Calculated properties

At the HISS level, Ga₅N₂AsSb₂ in Cm, monoclinic shows an average DOS within approximately ±0.2 eV of the Fermi level of 0.073 states/eV per atom.
At the DFT (PBEsol) level, Pt₂Ta in Immm, orthorhombic shows an average DOS within approximately ±0.2 eV of the Fermi level of 0.507 states/eV per atom and a Fermi-surface average of v_F of 6.220 10⁵ m/s.
At the DFT (PBEsol) level, Au2CrO2 in P-3m1 (remark: doubtful) shows an average DOS within approximately ±0.2 eV of the Fermi level of 0.500 states/eV per atom.
According to HSE06 hybrid DFT, Ti₂NbTaC₃ in R3m, rhombohedral has an average DOS within approximately ±0.2 eV of the Fermi level of 0.310 states/eV per atom.
At the DFT-LDA level, Al₂Pd₂MgBa in P3̄m1, trigonal shows an average DOS within approximately ±0.2 eV of the Fermi level of 0.572 states/eV per atom.
According to DFT (PBEsol), VWTiRu in F-43m has an average DOS within approximately ±0.2 eV of the Fermi level of 0.557 states/eV per atom, a Fermi-surface average of v_F of 4.695 10⁵ m/s, a modulus of rigidity (Hill average) of 88.74 GPa, a VRH Young's modulus of 237.6 GPa, a C11 of 395.6 GPa and a C12 of 170.1 GPa.
At the DFT (PBEsol) level, A15 PtCr₃ in Pm3̄n, cubic shows an average DOS within approximately ±0.2 eV of the Fermi level of 1.473 states/eV per atom.
According to DFT-LDA, CsAgAsCl6 in C2 (+0.5% uniaxial strain along [001]) (remark: doubtful: the average over energy may be far from the value at the Fermi level itself, and can even change the other way) has an average DOS within approximately ±0.2 eV of the Fermi level of 0.576 states/eV per atom.
According to PBEsol+SOC, NiMn₂Cr in Fm3̄m, cubic (+3.6% (001) biaxial strain) (remark: doubtful) has an average DOS within approximately ±0.2 eV of the Fermi level of 1.072 states/eV per atom, a largest atomic spin magnetic moment of 2.568 μB and a magnitude of the largest atomic orbital magnetic moment of 0.043 μB.
According to HSE06 hybrid DFT, PdPtHfAl in F4̄3m, cubic has an average DOS within approximately ±0.2 eV of the Fermi level of 0.429 states/eV per atom and a Fermi-surface average of v_F of 6.042 10⁵ m/s.
At the r2SCAN meta-GGA level, Ni₂FeMgC in P4/mmm, tetragonal shows an average DOS within approximately ±0.2 eV of the Fermi level of 0.570 states/eV per atom, a spin polarization around the Fermi energy of 14.13 % and a largest atomic spin magnetic moment of 2.393 μB.
According to revTPSS, TiZrNi2 in Amm2 (on the lattice of ScZrNi2) has an average DOS within approximately ±0.2 eV of the Fermi level of 0.984 states/eV per atom and a Fermi-surface average of v_F of 2.427 10⁵ m/s.
According to r²SCAN+rVV10, ZnCo₄Zr₃ in R3̄m, rhombohedral has an average DOS within approximately ±0.2 eV of the Fermi level of 0.402 states/eV per atom, a spin polarization around the Fermi energy of 38.70 % and a largest atomic spin magnetic moment of 1.217 μB.
According to HISS, Mo₂Si₃C₅ in R3m, rhombohedral (+2% biaxial strain in (0001), no Poisson relaxation) has an average DOS within approximately ±0.2 eV of the Fermi level of 0.274 states/eV per atom, a total energy per atom referenced to zero strain of 15.73 meV per atom and a direction-averaged in-plane stress σ_ip (positive for tension) of 11.02 GPa.
According to HSE06 hybrid DFT, ordered AuMg₀.₅Zn₀.₅ in P4/mmm, tetragonal (lattice parameters set to Au₂AgZn values) has an average DOS within approximately ±0.2 eV of the Fermi level of 0.212 states/eV per atom.
According to r2SCAN meta-GGA, TiC in P6̄m2, hexagonal has an average DOS within approximately ±0.2 eV of the Fermi level of 0.177 states/eV per atom and a Fermi-surface average of v_F of 2.857 10⁵ m/s.
According to DFT (PBEsol), Ag₂YSr in P4/mmm, tetragonal (lattice parameters set to SrCaAg₂ values) (remark: doubtful: the average over energy may be far from the value at the Fermi level itself, and can even change the other way) has an average DOS within approximately ±0.2 eV of the Fermi level of 0.847 states/eV per atom.
At the DFT-LDA level, HgRuZr₂ in P4/mmm, tetragonal shows an average DOS within approximately ±0.2 eV of the Fermi level of 0.714 states/eV per atom and a Fermi-surface average of v_F of 3.339 10⁵ m/s.
At the DFT (PBEsol) level, Pb₂Y in Cmcm, orthorhombic (-0.75% (100) biaxial strain) shows an average DOS within approximately ±0.2 eV of the Fermi level of 0.508 states/eV per atom, a total energy per atom referenced to zero strain of 0.985 meV per atom and a direction-averaged in-plane stress σ_ip (positive for tension) of -0.686 GPa.
At the GAM level, MoGeSi in Fdd2, orthorhombic shows an average DOS within approximately ±0.2 eV of the Fermi level of 0.183 states/eV per atom.
According to DFT (PBEsol), ZnCs₂F₅ in P4/mmm, tetragonal (+2% biaxial strain in (001), no Poisson relaxation) (remark: doubtful: the average over energy may be far from the value at the Fermi level itself, and can even change the other way) has an average DOS within approximately ±0.2 eV of the Fermi level of 0.880 states/eV per atom.
At the HSE06 hybrid DFT level, Ti₂O in P4₂/mnm, tetragonal shows an average DOS within approximately ±0.2 eV of the Fermi level of 0.421 states/eV per atom.
According to HSE06 hybrid DFT, HgZnPt₂Hf₂ in C2/m, monoclinic (-0.8% (001) biaxial strain) has an average DOS within approximately ±0.2 eV of the Fermi level of 0.248 states/eV per atom, a total energy per atom referenced to zero strain of 2.010 meV per atom and a direction-averaged in-plane stress σ_ip (positive for tension) of -2.182 GPa.
According to DFT-LDA, Hf₃Si₂ in P4/mbm, tetragonal (+1% (001) biaxial strain) has an average DOS within approximately ±0.2 eV of the Fermi level of 0.731 states/eV per atom.
According to HSE06 hybrid DFT, ordered Zr₀.₂₅Ti₀.₇₅Cu in P4mm, tetragonal (lattice parameters set to ZrTi₃Au₄ values) has an average DOS within approximately ±0.2 eV of the Fermi level of 0.531 states/eV per atom.
At the r2SCAN meta-GGA level, Sn₂Ir₂Cd in P3̄m1, trigonal shows an average DOS within approximately ±0.2 eV of the Fermi level of 0.369 states/eV per atom.
At the HSE06 hybrid DFT level, WTi₂ in I4/mmm, tetragonal (+3% (001) biaxial strain) shows an average DOS within approximately ±0.2 eV of the Fermi level of 1.205 states/eV per atom, a Fermi-surface average of v_F of 3.094 10⁵ m/s, a total energy per atom referenced to zero strain of 12.51 meV per atom and a direction-averaged in-plane stress σ_ip (positive for tension) of 4.078 GPa.
According to TM, MoWTaAg in Pm, monoclinic has an average DOS within approximately ±0.2 eV of the Fermi level of 0.808 states/eV per atom and a Fermi-surface average of v_F of 3.360 10⁵ m/s.
At the r2SCAN meta-GGA level, Ag₂LaGeSi in I4mm, tetragonal (-1.2% (001) biaxial strain) shows an average DOS within approximately ±0.2 eV of the Fermi level of 0.230 states/eV per atom, a total energy per atom referenced to zero strain of 2.817 meV per atom and a direction-averaged in-plane stress σ_ip (positive for tension) of -1.992 GPa.
At the DFT (PBEsol) level, W2NiAl3 in R-3m (-4.5% uniaxial strain along [0001]) shows an average DOS within approximately ±0.2 eV of the Fermi level of 0.387 states/eV per atom, a total energy per atom referenced to zero strain of 39.19 meV per atom and a longitudinal stress in uniaxial tension (+) or compression (−) of -21.04 GPa.
At the DFT (PBEsol) level, Ni₅Mo in Cmmm, orthorhombic shows an average DOS within approximately ±0.2 eV of the Fermi level of 0.910 states/eV per atom.
According to revTPSS, Cu₂RhIr in P4mm, tetragonal has an average DOS within approximately ±0.2 eV of the Fermi level of 0.831 states/eV per atom and a Fermi-surface average of v_F of 3.157 10⁵ m/s.